Computed values

Q: What does r2SCAN+D4 give for PrRhI [P-3m1] (remark: 4f levels left out)?
A: The calculated bandgap is 0.0 eV.

Q: What does r2SCAN+D4 give for orthorhombic BiSbSe3 [Pnma]?
A: The layer exfoliation energy is 18.6 meV/Å².

Task: estimate the DFT (r2SCAN) result for Fe4BeSi2B [I4/mcm].
Answer: maximum magnetic moment on an individual atom 2.06 Bohr magnetons, magnetization 0.00 T, magnitude of the spin polarization at the Fermi level 0.00 % and energy of the lowest non-ferromagnetic order relative to the ferromagnetic state -35 meV per magnetic atom

Q: What does r2SCAN+rVV10 give for a (2 1 0)-oriented surface of Zn2SnGeN4 [Pc] (remark: may be polar)?
A: The surface formation energy is 1.9 J m⁻².